With MACE-MPA-0 (machine-learned potential), we obtain for Mo2NbN3 (P-6) (+0.75% uniaxial strain along [0001]) a cell volume per atom of 11.1 Å³ per atom.